Task: estimate the rev-vdW-DF2//r²SCAN+rVV10 result for the reaction N-AlMeCl* + H → N-AlCl(CH2)* + H2 (hydrogen abstraction by a radical; following N-H* + AlMe2Cl → N-AlMeCl* + CH4; the grafted Al is bonded to one N and one NH2 of the surface) on AlN(10-10) surface with one NH2 bonded to each topmost Al atom and one H to each topmost N atom (0.93 nm² cell) (remark: not checked against measurements).
Answer: E_rxn (non-interacting reactants to non-interacting products) -0.30 eV, reaction energy ΔE from non-interacting reactants to adsorbed products, desorption not included -0.35 eV and energy of desorption of the volatile reaction product 0.05 eV

Task: estimate the optB88-vdW//r²SCAN+rVV10 result for the reaction O-H* + HfCp2Me2 → O-Hf(C5H5)2Me* + CH4 (HfCp2Me2 = bis(cyclopentadienyl)dimethylhafnium) at a full inhibitor layer of acetylacetone (enol) (bound by Hacac + OH* → C5H7O2* + H2O; 3.3 per nm²), less one molecule per cell, on amorphous HfO2 surface with an OH density of 6.7 nm⁻² (1.19 nm² cell) (remark: not checked against measurements; one patch of a glass that a learned potential made; the separated products may be too high).
Answer: reaction energy to the fully separated products, referenced to the separated reactants -0.33 eV

Task: estimate the r²SCAN+rVV10//rev-vdW-DF2 result for NH* dissociation to H* and N* on the Si-terminated Mo5Si3(110) surface (remark: not checked against measurements).
Answer: ΔEr (each adsorbed species calculated separately) 0.24 eV

Q: What does optB88-vdW//rev-vdW-DF2 give for the SiH2F2(a) → SiHF2(a) + H(a) step on the C49-TiSi2(021) slab terminated by Si (bulk cell with a < c < b) (remark: not checked against measurements)?
A: The ΔEr (each adsorbed species calculated separately) is -0.85 eV.